Q: What does rev-vdW-DF2 give for the reaction RuCp2* → Ru(cyclo[CCHCHCHCH])(Cp)* + H* on Ru(10-15) precovered with 8.9 CO per nm² (surface cell area 1.69 nm²) (remark: this method missed its lab check on clean surfaces' barriers; any barrier to entering the layer is left out)?
A: The transition-state energy relative to the gas-phase reactant is -0.76 eV.

Q: What does r2SCAN+rVV10//rev-vdW-DF2 give for the reaction MoH2(EtCp)2* → MoH2(EtCp)* + (EtCp)* on Mo(110) precovered with 9.1 H per nm² (surface cell area 1.75 nm²) (remark: the same calculation in rev-vdW-DF2 missed its lab check on clean surfaces' barriers; only an estimate, as no saddle converged)?
A: The transition-state energy relative to the gas-phase reactant is -4.30 eV and the ΔE_TS relative to the clean surface (gas-phase reference for both) is 0.54 eV.

Q: What does r2SCAN+rVV10//rev-vdW-DF2 give for the reaction Ir(EtCp)(cod)* → Ir(cod)* + (EtCp)* on Ir(111) precovered with 5.6 CO per nm² (1.61 nm² cell, cod: 1,5-cyclooctadiene) (remark: the same calculation in rev-vdW-DF2 missed its lab check on clean surfaces' barriers; the barrier may be too high, as the path starts above the reactants' lowest state; any barrier to entering the layer is left out; DFT didn't follow the whole path)?
A: The transition-state energy relative to the gas-phase reactant is -0.52 eV.

Q: What does rev-vdW-DF2 give for the reaction Rh(C2H4)2(Cp)* → Rh(cyclo[CCHCHCHCH])(C2H4)2* + H* on Rh(111) precovered with 7.6 CO per nm² (1.57 nm² cell) (remark: this method missed its lab check on clean surfaces' barriers; any barrier to entering the layer is left out)?
A: The transition-state energy relative to the gas-phase reactant is -1.26 eV.